Formula	System	Method	Peak kinetic energy of any non-PKA atom (11.9 eV recoil) [eV]	Peak kinetic energy of any non-PKA atom (14.3 eV recoil) [eV]	Peak kinetic energy of any non-PKA atom (17.2 eV recoil) [eV]	Peak kinetic energy of any non-PKA atom (20.6 eV recoil) [eV]	Peak kinetic energy of any non-PKA atom (24.8 eV recoil) [eV]	Peak kinetic energy of any non-PKA atom (29.7 eV recoil) [eV]
Si3N4	N primary knock-on atom (PKA), β-Si3N4 structure, on a threefold axis, bonded to 3 Si, 182-atom cell at 0 K, kicked along [-0.81 1 -0.19 -0.42], 18° from pointing at a bonded neighbour, on a line that passes 0.6 Å from the Si atom 1.6 Å ahead	r²SCAN molecular dynamics	4.7	6.0	7.3	8.9	10.9	13.1